PBE gives AgAu3 (Pm-3m) a bulk modulus of 114 GPa.
r2SCAN predicts that SrBiSbO₆ (P312) has a bulk modulus of 91 GPa.